Simulation summary

Within r2SCAN meta-GGA, SnTiLi2S4 (space group Cm, monoclinic) is found to have a volume of 22.6 A^3/atom.